Computed values

Compound	Symmetry	System	Functional	Remark	Result
BaO3Ta	P63/mmc	-	r²SCAN	-	DOS near EF (about ±0.4 eV) 0.193 states/eV per atom
W4BC	P2/c	+1.5% biaxial strain in the (100) plane	GGA-PBEsol	-	DOS near EF (about ±0.4 eV) 0.437 states/eV per atom; strain energy 8.710 meV/atom; half-trace of the in-plane stress tensor (compression negative) 7.421 GPa
NbSe5Te3W3	P3m1	uniaxially strained by -1.5% along [0001]	HSE	-	DOS near EF (about ±0.4 eV) 0.194 states/eV per atom
Co3Fe	Pmmn	external pressure of 5 GPa	GGA-PBEsol	-	DOS near EF (about ±0.4 eV) 1.598 states/eV per atom; spin polarisation near the Fermi level 5.97 %; largest local magnetic moment (spin contribution) 2.223 μ_B
C4N5S3	P-1	-	r2SCAN+rVV10	-	DOS near EF (about ±0.4 eV) 0.177 states/eV per atom
N6TiW5	P3m1	-	r²SCAN	-	DOS near EF (about ±0.4 eV) 0.557 states/eV per atom
CGe2Si11	Imm2	external pressure of 6 GPa	r²SCAN	-	DOS near EF (about ±0.4 eV) 0.044 states/eV per atom
Co2CuPtSi6Ti2	Pm	-	GGA-PBEsol	doubtful: the cells may differ in a second way, such as a distortion that only some of them made, so their differences needn't come from the stated change	DOS near EF (about ±0.4 eV) 0.669 states/eV per atom